| Crystal | Functional | Remark | Supersaturation [eV] |
|---|---|---|---|
| WS2 with 30% MoS2, doped with 10^20.56 cm⁻³ Nb, grown at 900 °C with anion share 0.75 and 10^−4 bar of hydrogen, annealed at 550 °C | VASP (PBEsol) | hydrogen from H2 or its compound with the anion, whichever gives it the lower chemical potential | -0.160 |
| (Mg, Ag)-codoped CuAlO2 (10^20.7 and 10^17.4 cm⁻³, respectively) grown at 1100 °C and a hydrogen partial pressure of 10^−0.5 bar with anion share 0.7 and copper share 1 | VASP (PBEsol with hybrid band edges) | hydrogen from H2 or its compound with the anion, whichever gives it the lower chemical potential | -0.0778 |
| 500 °C-annealed ZnTe with a MgTe content of 30% and lithium doping of 10^18.5 cm⁻³ (growth conditions: 1000 °C, anion share 1, 10^−1 bar hydrogen) | VASP (PBEsol with hybrid band edges) | - | -0.547 |
| GaAs doped to 10^18.1 cm⁻³ with zinc, grown at 750 °C in 10^−2 bar of hydrogen with the anion chemical potential a fraction 0.2 of the way from the anion-poor to the anion-rich limit, and subsequently annealed at 500 °C | HSE (33% exact exchange) defect and phase energies in mass action | - | -0.548 |